First-principles data

Formula  Symmetry  Case  Method  Result
tetragonal Sc2HfPd2Sn  #141  -  r²SCAN  density 8.43 g/cm³; energy above competing phases 97 meV/atom; cohesive energy 5.01 eV/atom; states at Fermi level 0.37 per eV per atom
monoclinic MgCdGe2N4  #7  -  r2SCAN+rVV10  energy of formation -0.5 eV/atom
trigonal NaTbMgZr2B5  #147  -  r2SCAN+rVV10  volume 16 Å³/atom
trigonal Sc14Hf15N30  #164  -  r²SCAN  volume 12 Å³/atom
orthorhombic MnAl2GeN4  #31  neutral vacant N site (VN), nitrogen-rich environment  r²SCAN  defect formation energy 3.9 eV
W2Ir2C  P63/mmc  (0001) surface, slab: large  r²SCAN  adsorption energy of F by r2SCAN -0.28 eV
K2NiF4-type calcium orthogermanate  #139  -  PET-MAD corrected by r2SCAN, by classical dynamics  activation energy of O's diffusion with 2% of its sites empty, in dynamics under a potential corrected by DFT 0.63 eV; log10 of O's tracer diffusion coefficient (or its upper limit) at 1200 K with 2% of its sites empty, in dynamics under a potential corrected by DFT -6.99 cm²/s; log ionic conductivity of O (or its upper limit) at 1200 K with 2% of its sites empty -1.26 log₁₀ of S/cm
orthorhombic La2Pa2TiN5  #71  (001) facet  r²SCAN  surface energy 0.3 J/m2
orthorhombic Gd2Bi4O9  #72  -  r²SCAN  net moment 0.0 μB/atom
cubic Hf3Os4Sn  #229  -  r²SCAN  bulk modulus 239 GPa
GaSn2Sb  I-42d  -  HSE06  theoretical band gap 0.0 eV
hexagonal BaGd4Si3O13  #173  site: Gd1  a calculation of Ce³⁺'s light (r2SCAN+U ΔSCF and a learned potential's force constants)  width of each of Ce³⁺'s two emission bands at 300 K 186 meV